Computed values

Formula & Symmetry & Functional & Result \\
\hline
LaYRh4In2 & P-6m2 & r2SCAN & ħω_p 3.44 eV; RMS Fermi velocity 4.28 ×10⁵ m/s; electrical resistivity times electron MFP 19.9 ×10⁻¹⁶ Ω m²; minimum unscreened plasma frequency 2.95 eV; largest intraband plasma frequency 3.67 eV; ρλ along the most favorable axis 18.8 ×10⁻¹⁶ Ω m² \\
In2Pt3Sb & No. 63 & r2SCAN & ħω_p 5.47 eV; RMS Fermi velocity 8.03 ×10⁵ m/s; electrical resistivity times electron MFP 14.3 ×10⁻¹⁶ Ω m²; minimum unscreened plasma frequency 4.94 eV; largest intraband plasma frequency 5.79 eV; ρλ along the most favorable axis 12.7 ×10⁻¹⁶ Ω m² \\
ZnNi9Ti2 & No. 123 & r2SCAN & ħω_p 2.56 eV; RMS Fermi velocity 2.41 ×10⁵ m/s; electrical resistivity times electron MFP 23.7 ×10⁻¹⁶ Ω m²; minimum unscreened plasma frequency 2.19 eV; largest intraband plasma frequency 2.73 eV; ρλ along the most favorable axis 20.0 ×10⁻¹⁶ Ω m² \\
Zr3Ni6Ga2 & Im-3m & r2SCAN & ħω_p 2.48 eV; RMS Fermi velocity 1.93 ×10⁵ m/s; electrical resistivity times electron MFP 17.1 ×10⁻¹⁶ Ω m² \\
Sc3Fe2B2N3 & No. 139 & r2SCAN & ħω_p 3.04 eV; RMS Fermi velocity 3.89 ×10⁵ m/s; electrical resistivity times electron MFP 22.6 ×10⁻¹⁶ Ω m²; minimum unscreened plasma frequency 2.25 eV; largest intraband plasma frequency 3.37 eV; ρλ along the most favorable axis 18.5 ×10⁻¹⁶ Ω m² \\
BiSn2Te & No. 141 & r²SCAN+rVV10 & ħω_p 5.71 eV; RMS Fermi velocity 8.97 ×10⁵ m/s; electrical resistivity times electron MFP 14.6 ×10⁻¹⁶ Ω m²; minimum unscreened plasma frequency 5.59 eV; largest intraband plasma frequency 5.96 eV; ρλ along the most favorable axis 13.6 ×10⁻¹⁶ Ω m² \\
IrSrGe2 & No. 63 & r2SCAN & ħω_p 4.34 eV; RMS Fermi velocity 6.17 ×10⁵ m/s; electrical resistivity times electron MFP 16.9 ×10⁻¹⁶ Ω m²; minimum unscreened plasma frequency 3.21 eV; largest intraband plasma frequency 5.26 eV; ρλ along the most favorable axis 11.8 ×10⁻¹⁶ Ω m² \\
NbRh5Zn4 & P4/mmm & r2SCAN & ħω_p 4.22 eV; RMS Fermi velocity 4.03 ×10⁵ m/s; electrical resistivity times electron MFP 12.4 ×10⁻¹⁶ Ω m²; minimum unscreened plasma frequency 3.50 eV; largest intraband plasma frequency 4.54 eV; ρλ along the most favorable axis 10.5 ×10⁻¹⁶ Ω m² \\
Y9Mg3C2 & P-3m1 & r2SCAN & ħω_p 1.67 eV; RMS Fermi velocity 1.73 ×10⁵ m/s; electrical resistivity times electron MFP 36.1 ×10⁻¹⁶ Ω m²; minimum unscreened plasma frequency 1.54 eV; largest intraband plasma frequency 1.73 eV; ρλ along the most favorable axis 34.0 ×10⁻¹⁶ Ω m² \\
IrRuNiTi & No. 47 & r2SCAN & ħω_p 5.81 eV; RMS Fermi velocity 4.59 ×10⁵ m/s; electrical resistivity times electron MFP 7.43 ×10⁻¹⁶ Ω m²; minimum unscreened plasma frequency 4.99 eV; largest intraband plasma frequency 6.21 eV; ρλ along the most favorable axis 6.26 ×10⁻¹⁶ Ω m² \\
Sr2Pt3Ga4Al & P-4m2 & r2SCAN & ħω_p 4.86 eV; RMS Fermi velocity 6.21 ×10⁵ m/s; electrical resistivity times electron MFP 13.2 ×10⁻¹⁶ Ω m²; minimum unscreened plasma frequency 2.85 eV; largest intraband plasma frequency 5.60 eV; ρλ along the most favorable axis 10.1 ×10⁻¹⁶ Ω m² \\
ordered La2BiSb0.5P0.5 & No. 10 & r²SCAN+rVV10 & ħω_p 1.05 eV; RMS Fermi velocity 3.94 ×10⁵ m/s; electrical resistivity times electron MFP 186 ×10⁻¹⁶ Ω m²; minimum unscreened plasma frequency 0.98 eV; largest intraband plasma frequency 1.14 eV; ρλ along the most favorable axis 165 ×10⁻¹⁶ Ω m² \\
Zn7Au4Y3 & No. 12 & r2SCAN & ħω_p 3.80 eV; RMS Fermi velocity 4.84 ×10⁵ m/s; electrical resistivity times electron MFP 18.1 ×10⁻¹⁶ Ω m²; minimum unscreened plasma frequency 3.00 eV; largest intraband plasma frequency 4.57 eV; ρλ along the most favorable axis 13.2 ×10⁻¹⁶ Ω m² \\
Rh5Pt4Zn & Pmmm & r2SCAN & ħω_p 5.04 eV; RMS Fermi velocity 3.08 ×10⁵ m/s; electrical resistivity times electron MFP 6.67 ×10⁻¹⁶ Ω m²; minimum unscreened plasma frequency 4.13 eV; largest intraband plasma frequency 6.07 eV; ρλ along the most favorable axis 4.93 ×10⁻¹⁶ Ω m² \\
MnPd6Al & P4/mmm & r2SCAN & ħω_p 5.13 eV; RMS Fermi velocity 4.27 ×10⁵ m/s; electrical resistivity times electron MFP 9.57 ×10⁻¹⁶ Ω m²; minimum unscreened plasma frequency 5.01 eV; largest intraband plasma frequency 5.19 eV; ρλ along the most favorable axis 9.56 ×10⁻¹⁶ Ω m² \\
Al2Zn2Ag5 & No. 2 & r2SCAN & ħω_p 6.64 eV; RMS Fermi velocity 10.8 ×10⁵ m/s; electrical resistivity times electron MFP 12.5 ×10⁻¹⁶ Ω m²; minimum unscreened plasma frequency 6.36 eV; largest intraband plasma frequency 6.91 eV; ρλ along the most favorable axis 11.8 ×10⁻¹⁶ Ω m² \\
InTiSc2C & No. 123 & r2SCAN & ħω_p 2.38 eV; RMS Fermi velocity 3.01 ×10⁵ m/s; electrical resistivity times electron MFP 26.5 ×10⁻¹⁶ Ω m²; minimum unscreened plasma frequency 2.31 eV; largest intraband plasma frequency 2.52 eV; ρλ along the most favorable axis 25.2 ×10⁻¹⁶ Ω m² \\
CaMgPtGa & Amm2 & r2SCAN & ħω_p 3.99 eV; RMS Fermi velocity 5.90 ×10⁵ m/s; electrical resistivity times electron MFP 19.0 ×10⁻¹⁶ Ω m²; minimum unscreened plasma frequency 3.14 eV; largest intraband plasma frequency 5.02 eV; ρλ along the most favorable axis 11.7 ×10⁻¹⁶ Ω m² \\
Ag2PO4 & P21/m & r2SCAN & ħω_p 0.96 eV; RMS Fermi velocity 1.49 ×10⁵ m/s; electrical resistivity times electron MFP 89.9 ×10⁻¹⁶ Ω m²; minimum unscreened plasma frequency 0.82 eV; largest intraband plasma frequency 1.06 eV; ρλ along the most favorable axis 79.3 ×10⁻¹⁶ Ω m² \\
ZnNbTa2 & No. 123 & r2SCAN & ħω_p 5.01 eV; RMS Fermi velocity 4.52 ×10⁵ m/s; electrical resistivity times electron MFP 9.46 ×10⁻¹⁶ Ω m²; minimum unscreened plasma frequency 4.85 eV; largest intraband plasma frequency 5.10 eV; ρλ along the most favorable axis 8.96 ×10⁻¹⁶ Ω m² \\
Zr5Hf & No. 65 & r2SCAN & ħω_p 5.61 eV; RMS Fermi velocity 4.46 ×10⁵ m/s; electrical resistivity times electron MFP 7.45 ×10⁻¹⁶ Ω m²; minimum unscreened plasma frequency 5.26 eV; largest intraband plasma frequency 5.81 eV; ρλ along the most favorable axis 6.86 ×10⁻¹⁶ Ω m² \\
Zn2Pt3Pd2 & No. 12 & r2SCAN & ħω_p 4.54 eV; RMS Fermi velocity 4.71 ×10⁵ m/s; electrical resistivity times electron MFP 12.6 ×10⁻¹⁶ Ω m²; minimum unscreened plasma frequency 4.14 eV; largest intraband plasma frequency 5.22 eV; ρλ along the most favorable axis 9.84 ×10⁻¹⁶ Ω m² \\
ZrNbMo2 & P4/mmm & r2SCAN & ħω_p 7.37 eV; RMS Fermi velocity 5.84 ×10⁵ m/s; electrical resistivity times electron MFP 5.91 ×10⁻¹⁶ Ω m²; minimum unscreened plasma frequency 7.29 eV; largest intraband plasma frequency 7.42 eV; ρλ along the most favorable axis 5.87 ×10⁻¹⁶ Ω m² \\
CoY & No. 166 & r²SCAN+rVV10 & ħω_p 2.95 eV; RMS Fermi velocity 3.69 ×10⁵ m/s; electrical resistivity times electron MFP 21.5 ×10⁻¹⁶ Ω m²; minimum unscreened plasma frequency 1.19 eV; largest intraband plasma frequency 3.51 eV; ρλ along the most favorable axis 15.3 ×10⁻¹⁶ Ω m² \\
RhNi2MnN & No. 123 & r2SCAN & ħω_p 3.37 eV; RMS Fermi velocity 2.72 ×10⁵ m/s; electrical resistivity times electron MFP 12.8 ×10⁻¹⁶ Ω m²; minimum unscreened plasma frequency 2.85 eV; largest intraband plasma frequency 3.61 eV; ρλ along the most favorable axis 11.2 ×10⁻¹⁶ Ω m² \\
Mg2Ag7 & Cmcm & r2SCAN & ħω_p 7.35 eV; RMS Fermi velocity 11.6 ×10⁵ m/s; electrical resistivity times electron MFP 11.2 ×10⁻¹⁶ Ω m²; minimum unscreened plasma frequency 7.16 eV; largest intraband plasma frequency 7.54 eV; ρλ along the most favorable axis 10.8 ×10⁻¹⁶ Ω m² \\
Ce3CBi & Pm-3m & r2SCAN & ħω_p 3.46 eV; RMS Fermi velocity 2.82 ×10⁵ m/s; electrical resistivity times electron MFP 14.3 ×10⁻¹⁶ Ω m²; spin polarisation of the current -39 % \\
Ba4Ge2O & P21/m & r2SCAN & ħω_p 0.77 eV; RMS Fermi velocity 2.21 ×10⁵ m/s; electrical resistivity times electron MFP 202 ×10⁻¹⁶ Ω m²; minimum unscreened plasma frequency 0.54 eV; largest intraband plasma frequency 0.89 eV; ρλ along the most favorable axis 150 ×10⁻¹⁶ Ω m² \\
LaNb2O6 & C2/m & r2SCAN & ħω_p 2.19 eV; RMS Fermi velocity 5.79 ×10⁵ m/s; electrical resistivity times electron MFP 60.1 ×10⁻¹⁶ Ω m²; minimum unscreened plasma frequency 0.09 eV; largest intraband plasma frequency 3.73 eV; ρλ along the most favorable axis 20.7 ×10⁻¹⁶ Ω m² \\
ZrInBi & P4/nmm & r²SCAN+rVV10 & ħω_p 4.11 eV; RMS Fermi velocity 6.31 ×10⁵ m/s; electrical resistivity times electron MFP 18.8 ×10⁻¹⁶ Ω m²; minimum unscreened plasma frequency 3.39 eV; largest intraband plasma frequency 4.42 eV; ρλ along the most favorable axis 16.2 ×10⁻¹⁶ Ω m² \\
PdCo3Sc4 & No. 123 & r2SCAN & ħω_p 4.50 eV; RMS Fermi velocity 5.97 ×10⁵ m/s; electrical resistivity times electron MFP 15.3 ×10⁻¹⁶ Ω m²; minimum unscreened plasma frequency 4.49 eV; largest intraband plasma frequency 4.50 eV; ρλ along the most favorable axis 15.3 ×10⁻¹⁶ Ω m² \\
W2V3Nb & No. 65 & r2SCAN & ħω_p 6.40 eV; RMS Fermi velocity 4.42 ×10⁵ m/s; electrical resistivity times electron MFP 5.89 ×10⁻¹⁶ Ω m²; minimum unscreened plasma frequency 6.00 eV; largest intraband plasma frequency 7.02 eV; ρλ along the most favorable axis 5.10 ×10⁻¹⁶ Ω m² \\